First-principles data

crystal	space group	system	method	remark	¹H principal hyperfine coupling constant (smallest in magnitude) [MHz]	middle principal ¹H HFC value by magnitude [MHz]	largest-magnitude principal value of the ¹H hyperfine tensor [MHz]
β-Ga2O3	C2/m	Be on Ga's site next to interstitial H, charge +1, spin 1/2, on the Ga site with 4 O at a mean 1.84 Å, about C1 symmetry, nucleus: H with 1 O at 0.97 Å, part of the defect, 3.14 Å from the atom with the most spin	HSE06	-	-1.50	-3.41	3.46
magnesium oxide	-	nearest-neighbor N(O)–H(i) pair, charge +1, spin 1/2, about Cs symmetry, nucleus: H with 1 N at 1.02 Å and 3 Mg at 1.89 to 1.94 Å, part of the defect, 1.02 Å from the atom with the most spin	HSE06	-	4.01	-47.4	-89.6
zircon-type ZrSiO4	-	nearest-neighbor H(i)–H(i) pair, charge -1, spin 1/2, about C1 symmetry, nucleus: H with 1 H at 0.74 Å and 2 Zr at 2.31 to 2.46 Å, part of the defect, 2.31 Å from the atom with the most spin	HSE06	this charge is never the stable one	10.3	-18.2	-22.4
α-quartz SiO2	P3221	S on O's site next to interstitial H, charge 0, spin 1/2, about C1 symmetry, nucleus: H with 1 S at 2.21 Å, 3 O at 2.40 to 2.48 Å and 1 Si at 2.53 Å, part of the defect and with the most spin	HSE06	this charge is never the stable one	1270	1277	1284